| Formula | Case | Method | Remark | Quadrupole coupling C_Q of ¹⁷O [MHz] |
|---|---|---|---|---|
| low-density amorphous InGaZnO4 (5.53 g/cm³) | O atom (bonded to 3 In and 1 Zn; 2.88 Å from the defect) at an O vacancy holding one H (charge -1; as H on metal; the missing O was bonded to 3 In and 1 Ga; nearest metals Ga at 2.0 Å, In at 2.2 Å, In at 2.3 Å, In at 2.7 Å and In at 3.0 Å) | HSE06 on r²SCAN geometries | such values missed their lab check; a learned potential made the glass; metals trap two of the electrons, and in HSE06 such forms are almost never as stable as charge +1 | 1.58 |